r2SCAN ΔSCF on r2SCAN+rVV10 geometries gives a surface Si atom (bonded to 4 O, and to O of the adsorbate; 3.3 Å below the adsorbate-free surface's top heavy atom) beside intact adsorbed Hf(OMe)4 on a-SiO2 (4.1 Si-CH3/nm²) (surface coverage 0.69 nm⁻²) (remark: its lab check passed, but had no case like this; one small patch, and a learned potential made the glass) a Si 2p3/2 BE (vs. E_vac of the adsorbate-free surface, one-point calibration to experiment) of 108.38 eV, a XPS chemical shift of Si 2p3/2 from the substrate component of 0.29 eV, an initial-state contribution to the Si 2p3/2 core-level shift relative to the substrate peak of 0.57 eV and a final-state component of the Si 2p3/2 CLS (referenced to the substrate line) of -0.28 eV.
PBEsol ΔSCF on r2SCAN+rVV10 geometries predicts that a Si atom (in Cl5Si2; bonded to 3 Cl and Si) of reacted Si2Cl6 (split into Cl5Si2 (on Si) and Cl (on Si)) on clean Si(100)-p(2×2) surface with asymmetric dimers (surface coverage 0.85 nm⁻²) (remark: its lab check passed, but had no case like this; other products may be lower) has a Si 2p3/2 BE (vs. E_vac of the adsorbate-free surface, one-point calibration to experiment) of 107.66 eV and a XPS chemical shift of Si 2p3/2 from the substrate component of 3.32 eV.